We ran B3LYP-D4/C-PCM on the first transition state in the aqueous cleavage of the Si-N bond of Si(OH)3-NHCH3 (a cluster model of SiCN) by HF2⁻ (3 further explicit waters, etchant at 1 mol/L, associative path; at this point: Si-F forms) and found that its Si-N distance (bond to the leaving group) is 1.871 Å, its magnitude of the imaginary frequency is 133 cm-1, its Si-F distance (forming bond) is 2.451 Å and its angle between the forming bond and the bond to the leaving group is 168 degrees.

We ran HSE06 on r2SCAN geometries on an In atom (bonded to 5 O at 1.99 to 2.31 Å) in In-Ga-Zn oxide (amorphous, 4:2:3 metal atomic ratio) (quenched structure 5, no defects) (remark: such values missed their lab check, which had only other elements; a learned potential made the glass) and found that its quadrupole coupling C_Q of ¹¹⁵In is -238 MHz.